[DFT (PBEsol)] ordered Cd0.2Zn0.8S (R3m), +0.75% uniaxial strain along [0001]: me* = 0.16 m₀
[GLLB-SC] CdZnP2S6, 2D sheet, +2% biaxial strain in its plane: me* = 0.28 m₀
[DFT (PBEsol)] Al2BiSe4 (P4/nnc), on the lattice of Ga2BiSe4: me* = 0.40 m₀
[DFT (PBEsol)] Nb2Pd3Se8 (Pbam), -1% biaxial strain in the (001) plane: me* = 0.53 m₀
[DFT (PBEsol)] CdZnIn4O8 (F-43m): me* = 0.16 m₀
[r2SCAN meta-GGA] SbAlO3 (P4mm), on the lattice of SbFeO3: me* = 0.35 m₀
[optB88-vdW] GaInSSe (P-6m2): me* = 0.12 m₀
[BLYP] Ti2SrBaO6 (Fm-3m): me* = 0.57 m₀